| formula | symmetry | system | method | volume [Å³/atom] |
|---|---|---|---|---|
| Cs$_{3}$YBr$_{6}$ | Fm-3m, no. 225 | - | PET-OMAD-S (machine-learned potential) | 44.9 |
| AgInP2C2 | P-3m1 | at 3 GPa | DFT (PBEsol) | 13.7 |
| NbWZr2Se8 | P3m1 | at 6 GPa | PBE+D3(BJ) | 20.3 |
| CrNi$_{15}$Al$_{4}$ | P4/mmm, no. 123 | - | DFT (PBE) | 11.2 |
| Mg$_{3}$GeO$_{4}$ | C2/m, no. 12 | - | rev-vdW-DF2 | 12.2 |
| Ru$_{2}$IrCuAl$_{2}$ | P4/mmm, no. 123 | - | DFT (PBEsol) | 13.0 |
| Li2Cu2NCl | Immm | +0.5% biaxial strain in the (010) plane | SevenNet-l3i5 (machine-learned potential) | 16.1 |
| ordered CdSe$_{0.5}$Te$_{0.5}$ | P3m1, no. 156 | (0001) in-plane biaxial strain of +2.25% | PBE+D3 | 32.4 |
| Sr$_{2}$ZrSnO$_{6}$ | P4mm, no. 99 | - | SevenNet-l3i5+D3(BJ) (machine-learned potential) | 14.1 |
| LiLaRu$_{2}$O$_{6}$ | P4/mmm, no. 123 | under 5 GPa pressure | PET-OMat-S (machine-learned potential) | 11.8 |
| AgNiSn$_{2}$ | P-3m1, no. 164 | - | SevenNet-0 (machine-learned potential) | 20.5 |
| ordered Cd$_{0.2}$Zn$_{0.8}$S | R3m, no. 160 | - | PET-MAD-S 1.6 (machine-learned potential) | 20.7 |